Relaxed structures from a DFT study of C on Sb's site at the Al core of the 30° Shockley partial in AlSb (F-43m)

They can include metastable forms and reference structures, such as a clean host or a free molecule. Learned potentials proposed many of the starting structures, and made any amorphous part.

The defect in the dipole's cell (Al288CSb287, charge +1, net moment 0.3 μB), relaxed in r2SCAN with forces of up to 0.23 eV/Å left:
576
Lattice="23.3494 -21.4254 1.0394 22.1577 21.4254 -0.9375 0 0 17.4789" pbc="T T T"
Sb 13.611 10.255 -0.4
Al 31.348 11.038 -0.269
Al 16.154 11.139 -0.265
Sb 18.742 6.689 -0.212
Sb 33.833 6.755 -0.216
Al 28.939 7.543 -0.176
Al 21.277 7.564 -0.176
Sb 21.239 10.24 -0.195
Sb 28.816 10.209 -0.231
Al 23.768 11.118 -0.188
Sb 16.179 13.825 -0.237
Sb 23.762 13.796 -0.154
Al 18.721 14.702 -0.166
Al 26.284 14.677 -0.185
Sb 23.891 3.113 -0.084
Al 18.807 4.015 -0.136
Al 26.411 4.001 -0.105
Sb 26.393 6.673 -0.15
Sb 18.787 17.383 -0.071
Sb 26.303 17.355 -0.104
Al 24.016 0.44 0.05
Al 21.329 18.282 -0.048
Sb 14.12 -0.494 0.138
Al 16.575 0.456 0.051
Al 14.143 -3.179 0.302
Al 29.274 -3.113 0.257
Sb 31.908 -7.557 0.424
Sb 34.454 -3.899 0.419
Al 11.69 -6.887 0.506
Al 34.439 -6.607 0.526
Sb 11.714 -4.253 0.508
Sb 9.161 -7.71 0.664
Al 6.652 -3.166 0.765
Al 36.999 -3.025 0.907
Sb 6.699 -0.469 0.928
Al 4.25 0.48 1.04
Sb 44.89 -0.46 1.162
Al 42.389 0.455 1.231
Sb 4.605 3.139 1.313
Sb 37.142 -0.346 1.362
Al 7.175 4.01 1.389
Sb 7.233 6.691 1.493
Al 37.544 4.134 1.601
Al 9.787 7.55 1.701
Sb 12.441 3.073 1.825
Sb 37.467 6.777 1.783
Al 12.342 11.177 1.761
Sb 35.017 3.422 1.92
Sb 14.915 6.686 1.868
Sb 32.615 10.123 1.9
Sb 17.432 10.253 1.932
Sb 10.438 -0.676 1.995
Al 14.971 4.007 1.954
Al 30.182 4.028 2.035
Sb 22.548 6.675 2.016
Sb 30.257 6.693 2.01
Al 17.454 7.573 1.959
Al 25.077 7.553 2.009
Sb 25.027 10.227 1.993
Al 19.968 11.131 1.987
Al 27.552 11.101 1.958
Sb 19.979 13.812 2.023
Sb 27.531 13.775 1.982
Al 22.511 14.696 2.04
Sb 32.753 -0.423 2.145
Sb 20.084 3.117 2.072
Sb 27.678 3.114 2.083
Al 22.609 4.001 2.086
Sb 22.561 17.375 2.133
Al 25.087 18.277 2.108
Sb 25.321 -0.452 2.229
Al 20.243 0.447 2.248
Al 27.836 0.448 2.197
Al 22.909 -17.386 2.347
Sb 17.735 -0.452 2.295
Al 12.822 0.445 2.254
Al 32.88 7.43 2.328
Sb 20.387 -18.291 2.387
Sb 22.972 -14.711 2.442
Al 25.505 -13.822 2.449
Sb 22.933 -4.013 2.379
Al 17.877 -3.128 2.407
Al 25.457 -3.123 2.386
Al 17.853 -13.808 2.55
Sb 17.952 -11.143 2.541
Sb 25.541 -11.143 2.483
Al 20.472 -10.255 2.489
Al 28.075 -10.255 2.531
Sb 20.463 -7.58 2.469
Sb 28.073 -7.575 2.502
Al 22.985 -6.689 2.452
Sb 15.378 -4.042 2.502
Sb 30.57 -3.995 2.484
Al 33.094 -3.055 2.541
Al 15.416 -6.721 2.555
Al 30.607 -6.677 2.584
Al 10.403 -3.292 2.617
Al 35.025 0.845 2.612
Sb 33.163 -11.177 2.69
Al 12.921 -10.308 2.704
Sb 12.922 -7.642 2.716
Sb 35.712 -7.547 2.741
Al 7.889 -6.78 2.836
Sb 7.892 -4.111 2.899
Al 38.256 -6.678 2.973
Al 8.162 0.45 2.999
Sb 38.308 -3.989 3.064
Al 40.875 -3.133 3.157
Sb 3.076 -0.464 3.232
Al 0.583 0.459 3.296
Sb 41.121 -0.46 3.391
Al 38.625 0.443 3.495
Sb 8.499 3.079 3.559
Sb 38.777 3.133 3.738
Al 11.078 3.911 3.943
Sb 11.074 6.617 3.916
Al 35.765 7.43 3.911
Al 33.87 4.78 4.006
C 33.839 6.798 3.99
Al 13.61 7.556 4.029
Sb 13.611 10.253 3.97
Al 31.349 11.118 4.032
Al 28.873 7.541 4.132
Sb 28.825 10.222 4.122
Al 16.15 11.146 4.104
Sb 16.168 13.835 4.13
Sb 16.26 3.116 4.18
Sb 31.552 3.248 4.18
Al 18.797 4.005 4.237
Sb 18.735 6.682 4.16
Sb 26.345 6.671 4.192
Al 21.271 7.562 4.194
Sb 21.237 10.24 4.174
Al 23.767 11.122 4.18
Sb 23.772 13.802 4.214
Al 18.711 14.705 4.208
Al 26.297 14.689 4.182
Al 31.582 0.532 4.345
Sb 23.883 3.107 4.279
Al 26.398 4 4.253
Sb 18.767 17.385 4.308
Sb 26.345 17.371 4.263
Al 21.305 18.282 4.328
Sb 21.538 -0.461 4.42
Sb 29.082 -0.402 4.422
Al 24.045 0.436 4.4
Al 16.411 0.45 4.447
Sb 24.155 -18.288 4.529
Al 26.695 -17.386 4.544
Al 19.123 -17.387 4.581
Sb 26.769 -14.709 4.638
Al 21.703 -13.817 4.631
Sb 24.264 -7.569 4.644
Sb 19.14 -4.043 4.586
Sb 26.753 -3.996 4.591
Al 21.652 -3.137 4.554
Al 29.282 -3.078 4.634
Sb 13.882 -0.471 4.563
Sb 19.18 -14.711 4.673
Al 29.313 -13.824 4.708
Sb 21.743 -11.14 4.666
Sb 29.355 -11.14 4.729
Al 16.636 -10.342 4.732
Al 24.27 -10.248 4.663
Sb 16.664 -7.65 4.72
Al 19.177 -6.725 4.654
Al 26.796 -6.677 4.672
Al 14.101 -3.143 4.674
Sb 14.13 -11.309 4.833
Al 31.897 -10.249 4.849
Sb 31.914 -7.552 4.791
Sb 34.477 -3.898 4.783
Al 11.63 -6.701 4.877
Al 34.447 -6.607 4.892
Sb 11.594 -4.003 4.891
Sb 9.14 -7.637 5.008
Al 6.717 -3.172 5.132
Sb 6.975 -0.484 5.24
Al 35.067 0.843 5.249
Al 37.045 -3.062 5.253
Al 4.446 0.45 5.371
Sb 44.805 -0.458 5.553
Al 42.304 0.459 5.63
Sb 37.37 -0.416 5.698
Sb 4.634 3.124 5.672
Al 7.192 4.001 5.74
Al 32.894 7.429 5.677
Al 37.576 4.112 5.949
Sb 7.243 6.685 5.851
Sb 37.479 6.764 5.934
Sb 35.039 3.401 6.028
Al 9.792 7.549 6.064
Sb 32.616 10.118 6.133
Al 12.342 11.177 6.13
Sb 12.401 3.048 6.219
Sb 14.902 6.668 6.243
Sb 30.271 6.703 6.233
Al 14.948 3.982 6.333
Al 30.169 4.041 6.314
Al 17.445 7.563 6.329
Sb 17.428 10.246 6.298
Al 27.552 11.096 6.306
Sb 20.09 3.118 6.438
Sb 27.667 3.118 6.441
Sb 22.547 6.675 6.386
Al 25.075 7.552 6.373
Sb 25.026 10.226 6.359
Al 19.966 11.126 6.355
Sb 19.981 13.806 6.387
Sb 27.525 13.769 6.355
Al 22.513 14.695 6.405
Sb 32.977 -0.352 6.496
Al 22.614 4.002 6.453
Sb 22.568 17.375 6.491
Al 25.094 18.282 6.463
Sb 17.765 -0.457 6.595
Sb 25.285 -0.455 6.612
Al 20.265 0.447 6.578
Al 27.788 0.45 6.584
Al 22.892 -17.385 6.719
Sb 20.366 -18.29 6.758
Sb 22.964 -14.709 6.808
Al 17.862 -13.805 6.827
Al 25.498 -13.813 6.82
Sb 20.46 -7.58 6.841
Al 22.982 -6.691 6.821
Sb 15.381 -4.048 6.838
Sb 22.928 -4.015 6.752
Sb 30.6 -3.97 6.846
Al 17.88 -3.132 6.757
Al 25.451 -3.126 6.755
Al 12.668 0.427 6.806
Sb 17.952 -11.14 6.905
Sb 25.542 -11.135 6.851
Al 20.472 -10.255 6.852
Al 28.078 -10.246 6.901
Sb 28.084 -7.563 6.87
Al 15.422 -6.726 6.9
Al 30.62 -6.659 6.949
Al 33.129 -3.014 6.891
Al 12.921 -10.308 6.984
Sb 12.925 -7.645 7.001
Sb 33.165 -11.178 7.057
Sb 35.709 -7.548 7.113
Al 7.882 -6.789 7.215
Al 10.377 -3.287 7.193
Sb 7.87 -4.124 7.31
Al 38.253 -6.682 7.352
Sb 38.296 -3.994 7.455
Al 40.858 -3.127 7.541
Sb 3.118 -0.456 7.524
Al 0.618 0.461 7.609
Al 8.003 0.478 7.556
Sb 10.372 -0.668 7.81
Sb 41.033 -0.447 7.81
Al 38.521 0.487 7.958
Sb 8.459 3.11 7.951
Sb 38.757 3.156 8.124
Sb 33.827 6.75 8.189
Al 36.347 7.591 8.214
Al 11.054 3.926 8.325
Al 33.88 4.094 8.327
Sb 11.064 6.627 8.29
Sb 13.611 10.253 8.34
Al 31.35 11.034 8.337
Al 28.938 7.541 8.431
Al 13.606 7.557 8.401
Sb 16.281 3.115 8.547
Sb 31.4 3.153 8.523
Sb 18.74 6.69 8.529
Sb 26.389 6.675 8.535
Sb 21.238 10.241 8.544
Sb 28.818 10.208 8.477
Al 16.154 11.138 8.473
Al 23.767 11.119 8.547
Sb 16.179 13.824 8.497
Al 31.604 0.497 8.63
Al 18.807 4.015 8.603
Al 26.408 4.004 8.619
Al 21.275 7.564 8.564
Sb 23.76 13.797 8.585
Al 18.721 14.7 8.575
Al 26.283 14.678 8.551
Sb 26.302 17.356 8.636
Sb 23.888 3.113 8.65
Sb 18.787 17.38 8.666
Al 21.327 18.283 8.693
Sb 21.499 -0.448 8.8
Sb 29.102 -0.444 8.752
Al 24.014 0.44 8.78
Al 16.575 0.456 8.788
Sb 24.162 -18.288 8.887
Al 26.703 -17.389 8.899
Al 21.651 -3.121 8.923
Sb 14.12 -0.494 8.876
Al 19.116 -17.385 8.957
Sb 19.138 -14.708 9.008
Sb 26.771 -14.712 8.997
Al 21.676 -13.823 8.987
Sb 21.737 -11.146 9.031
Al 24.265 -10.256 9.032
Sb 24.26 -7.578 9.011
Al 19.192 -6.691 9.025
Al 26.791 -6.69 9.039
Sb 19.136 -4.013 8.957
Sb 26.744 -4.012 8.956
Al 14.143 -3.179 9.036
Al 29.274 -3.112 8.996
Al 29.317 -13.835 9.07
Sb 29.355 -11.149 9.095
Al 16.69 -10.261 9.099
Sb 16.679 -7.586 9.092
Sb 14.181 -11.154 9.183
Al 31.894 -10.255 9.216
Sb 31.909 -7.557 9.16
Al 11.69 -6.886 9.232
Sb 11.714 -4.252 9.243
Sb 34.461 -3.904 9.155
Sb 9.161 -7.713 9.346
Al 34.44 -6.61 9.263
Al 6.65 -3.165 9.508
Al 37.019 -3.063 9.646
Sb 6.696 -0.469 9.67
Al 4.247 0.48 9.78
Sb 44.886 -0.458 9.898
Al 42.384 0.455 9.962
Sb 37.192 -0.405 10.114
Sb 4.601 3.139 10.052
Al 7.172 4.008 10.13
Sb 7.228 6.69 10.235
Al 37.568 4.085 10.348
Sb 37.601 6.741 10.399
Al 9.783 7.548 10.441
Sb 35.064 3.255 10.534
Al 32.616 7.599 10.468
Al 12.34 11.173 10.5
Sb 12.441 3.072 10.565
Sb 14.918 6.686 10.61
Sb 32.584 10.256 10.556
Sb 10.437 -0.68 10.736
Al 14.971 4.006 10.694
Al 30.177 4.002 10.739
Sb 22.565 6.678 10.749
Sb 30.121 6.674 10.665
Al 17.458 7.573 10.702
Al 25.102 7.551 10.726
Sb 25.035 10.224 10.725
Sb 17.433 10.254 10.673
Al 19.971 11.13 10.728
Al 27.56 11.095 10.675
Sb 27.537 13.768 10.713
Sb 20.088 3.121 10.811
Sb 27.666 3.108 10.813
Al 22.615 4.003 10.824
Sb 19.981 13.81 10.764
Al 22.513 14.694 10.782
Al 25.087 18.274 10.849
Sb 32.74 -0.455 10.863
Al 27.818 0.437 10.927
Sb 22.56 17.374 10.874
Sb 25.306 -0.457 10.964
Sb 17.738 -0.446 11.033
Al 12.822 0.443 10.993
Al 20.248 0.451 10.986
Sb 20.38 -18.29 11.119
Al 22.903 -17.387 11.084
Sb 22.931 -4.013 11.116
Al 17.881 -3.121 11.144
Al 25.454 -3.128 11.122
Sb 22.955 -14.711 11.165
Al 17.95 -13.805 11.239
Al 25.493 -13.826 11.183
Sb 25.535 -11.148 11.219
Al 20.484 -10.249 11.222
Sb 20.469 -7.574 11.206
Sb 28.067 -7.584 11.239
Al 22.989 -6.688 11.188
Sb 15.38 -4.033 11.238
Sb 30.563 -4.013 11.221
Sb 17.968 -11.135 11.271
Al 28.07 -10.263 11.268
Al 15.422 -6.71 11.289
Al 30.601 -6.69 11.321
Al 33.088 -3.078 11.274
Sb 33.161 -11.179 11.429
Al 12.947 -10.301 11.404
Sb 12.926 -7.636 11.447
Al 10.405 -3.297 11.355
Al 35.05 0.723 11.363
Sb 35.712 -7.553 11.479
Al 7.902 -6.808 11.552
Sb 7.898 -4.133 11.63
Al 38.261 -6.699 11.715
Al 8.161 0.446 11.741
Sb 38.321 -4.017 11.808
Al 40.883 -3.142 11.899
Sb 3.074 -0.465 11.972
Al 0.58 0.459 12.034
Sb 41.148 -0.471 12.135
Al 38.65 0.404 12.251
Sb 8.497 3.076 12.299
Sb 38.792 3.102 12.487
Al 36.357 7.605 12.608
Al 11.076 3.909 12.682
Al 33.878 4.178 12.741
Sb 11.072 6.615 12.655
Sb 33.82 6.815 12.735
Sb 13.61 10.252 12.711
Al 13.609 7.555 12.769
Al 16.151 11.142 12.847
Al 31.331 11.11 12.773
Sb 16.264 3.117 12.92
Sb 31.434 3.102 12.92
Sb 18.75 6.684 12.9
Sb 26.35 6.671 12.929
Al 21.293 7.561 12.935
Al 28.869 7.559 12.868
Sb 21.246 10.238 12.914
Sb 28.814 10.228 12.861
Al 23.779 11.115 12.919
Sb 16.169 13.83 12.879
Al 26.308 14.679 12.92
Sb 23.89 3.112 13.02
Al 18.802 4.007 12.978
Al 26.407 3.997 12.995
Sb 23.78 13.797 12.953
Al 18.712 14.701 12.951
Sb 26.349 17.363 13.001
Al 24.05 0.441 13.142
Al 31.521 0.409 13.073
Sb 18.768 17.381 13.053
Al 21.306 18.281 13.07
Sb 29.021 -0.464 13.156
Sb 21.544 -0.449 13.161
Al 16.414 0.452 13.187
Sb 24.15 -18.286 13.267
Al 19.133 -17.393 13.324
Al 26.691 -17.388 13.284
Sb 19.153 -4.016 13.326
Sb 26.729 -4.024 13.33
Al 21.664 -3.122 13.293
Sb 13.884 -0.471 13.303
Sb 19.194 -14.716 13.414
Sb 26.755 -14.71 13.377
Al 21.713 -13.822 13.371
Al 29.302 -13.827 13.447
Sb 21.741 -11.144 13.406
Al 24.266 -10.257 13.403
Sb 24.255 -7.58 13.383
Al 19.209 -6.691 13.393
Al 26.785 -6.699 13.411
Al 14.102 -3.143 13.413
Al 29.256 -3.126 13.372
Sb 29.35 -11.143 13.468
Al 16.717 -10.258 13.471
Sb 16.699 -7.586 13.459
Sb 31.911 -7.559 13.53
Sb 34.478 -3.907 13.522
Sb 14.214 -11.164 13.57
Al 31.893 -10.254 13.588
Al 11.635 -6.709 13.616
Al 34.445 -6.614 13.63
Sb 11.595 -4.009 13.629
Sb 9.144 -7.645 13.745
Al 6.727 -3.194 13.87
Al 37.057 -3.096 13.994
Sb 6.977 -0.5 13.979
Al 35.101 0.726 13.985
Al 4.449 0.444 14.11
Sb 44.813 -0.46 14.297
Al 42.315 0.457 14.379
Sb 4.634 3.12 14.41
Sb 37.422 -0.469 14.459
Al 7.191 4 14.479
Sb 7.239 6.684 14.589
Al 37.596 4.091 14.683
Sb 37.61 6.746 14.784
Al 9.789 7.549 14.802
Sb 35.11 3.238 14.892
Al 12.34 11.178 14.87
Sb 12.402 3.046 14.958
Sb 14.906 6.668 14.981
Al 32.616 7.606 15.022
Sb 17.431 10.245 15.039
Sb 32.582 10.263 14.962
Al 14.949 3.982 15.072
Al 30.172 4.004 15.096
Sb 22.57 6.677 15.134
Sb 30.118 6.676 15.059
Al 25.106 7.548 15.135
Al 17.45 7.562 15.067
Sb 25.034 10.221 15.105
Al 19.97 11.124 15.095
Al 27.558 11.092 15.067
Sb 19.985 13.805 15.128
Sb 27.531 13.763 15.1
Al 22.517 14.692 15.143
Sb 32.955 -0.394 15.22
Sb 20.095 3.121 15.179
Sb 27.662 3.107 15.189
Al 22.62 4.003 15.197
Sb 22.571 17.372 15.23
Al 25.098 18.278 15.201
Sb 17.768 -0.452 15.337
Al 27.785 0.436 15.332
Al 20.269 0.451 15.322
Sb 25.281 -0.46 15.358
Sb 20.369 -18.289 15.506
Al 22.894 -17.385 15.463
Sb 22.927 -4.014 15.494
Al 17.883 -3.126 15.5
Al 25.449 -3.13 15.497
Al 12.668 0.425 15.546
Sb 22.953 -14.709 15.563
Al 17.957 -13.801 15.618
Al 25.489 -13.817 15.566
Sb 25.536 -11.139 15.593
Al 28.073 -10.254 15.643
Al 20.486 -10.247 15.598
Sb 20.467 -7.573 15.584
Sb 28.077 -7.573 15.611
Al 15.428 -6.715 15.646
Al 22.987 -6.689 15.564
Sb 15.383 -4.039 15.58
Sb 30.586 -3.991 15.586
Al 33.115 -3.043 15.631
Sb 17.971 -11.131 15.653
Sb 12.93 -7.64 15.747
Al 30.613 -6.674 15.69
Sb 33.163 -11.179 15.797
Al 12.946 -10.304 15.762
Sb 35.707 -7.548 15.854
Al 10.379 -3.293 15.933
Al 7.897 -6.817 15.976
Al 38.251 -6.684 16.1
Sb 7.877 -4.146 16.055
Sb 38.293 -3.995 16.214
Al 40.856 -3.127 16.283
Sb 3.122 -0.46 16.265
Al 8.004 0.475 16.292
Al 0.623 0.46 16.352
Sb 10.372 -0.673 16.547
Sb 41.043 -0.448 16.559
Al 38.538 0.495 16.705
Sb 8.46 3.108 16.688
Sb 38.764 3.165 16.88
Sb 11.064 6.627 17.027
Al 36.342 7.594 17.003
Al 11.055 3.926 17.063
Al 33.886 4.098 17.111
Al 13.606 7.558 17.138
Sb 16.281 3.115 17.286
Sb 31.41 3.146 17.296
Al 31.622 0.49 17.366
Sb 21.501 -0.447 17.543
Sb 29.113 -0.446 17.498
Sb 24.167 -18.288 17.629
Al 26.707 -17.391 17.638
Al 19.122 -17.379 17.707
Sb 26.773 -14.713 17.738
Sb 19.136 -4.013 17.699
Sb 26.743 -4.012 17.698
Al 21.651 -3.121 17.666
Sb 19.146 -14.705 17.825
Al 21.681 -13.821 17.76
Al 29.318 -13.835 17.81
Sb 21.739 -11.144 17.782
Sb 29.355 -11.148 17.836
Al 16.691 -10.26 17.845
Al 24.266 -10.255 17.777
Sb 16.679 -7.585 17.835
Sb 24.261 -7.577 17.755
Al 19.192 -6.69 17.766
Al 26.791 -6.689 17.781
Sb 14.182 -11.152 17.955
Al 31.895 -10.254 17.958
